{"formula": "Al2AsSb", "sg": "P3m1", "xc": "MACE-MPA-0 (machine-learned potential)", "shear modulus (VRH average) [GPa]": 28.74, "Young's modulus (Voigt–Reuss–Hill average) [GPa]": 74.52, "elastic tensor component C11 [GPa]": 97.30, "elastic tensor component C12 [GPa]": 41.93, "elastic tensor component C13 [GPa]": 38.00, "elastic tensor component C33 [GPa]": 121.0}
{"formula": "Sn", "sg": "Pm-3m", "xc": "GGA-PBE", "shear modulus (VRH average) [GPa]": 12.31, "Young's modulus (Voigt–Reuss–Hill average) [GPa]": 33.97, "elastic tensor component C11 [GPa]": 110.0, "elastic tensor component C12 [GPa]": 15.79, "elastic tensor component C44 [GPa]": 2.61, "expt.": "Sn (I41/amd): shear modulus = 20 GPa, Young's modulus = 55 GPa (polycrystal, rolled)"}